Computed values

Compound  Space group  Case  Functional  Result
HgZnSeTe  P3m1  -  PET-MAD-S 1.6 (machine-learned potential)  bulk modulus B 47 GPa
Al2 Si2 Sr1  No. 164  -1% uniaxial strain along [0001]  DFT-PBEsol  volume 22.0 Å³ per atom